First-principles data

Al(C2H5)3 adsorbed on Al-terminated θ-CuAl2(001) precovered with 2.2 dmap per nm², 1.83 nm² cell, dmap: 1-dimethylamino-2-propoxide by rev-vdW-DF2 (remark: the surface itself rearranges; it may split as it lands) -> longest Al-C bond length in the adsorbate 2.01 Å, internal C-C bond length of the adsorbate 1.54 Å
AlH(CH3)2Cl adsorbed on Al-terminated Al3Ti(110) by rev-vdW-DF2 -> longest Al-C bond length in the adsorbate 2.12 Å, intra-adsorbate Al–Cl bond length 2.37 Å, intra-adsorbate Al–H bond length 1.83 Å